DFT results

- tetragonal (P42/nmc) Hf0.5Zr0.5O2 with La on 3.12% of the cation sites and P on 3.12% of the cation sites, stress-free, one quasi-random Hf15Zr15LaPO64 cell: r2SCAN+rVV10 (remark: the tetragonal cell is distorted, and is tetragonal only on average) mean BEC of La 4.21 e, mean BEC of Hf 5.30 e, mean BEC of Zr 5.37 e, mean BEC of P 4.08 e, mean BEC of O -2.63 e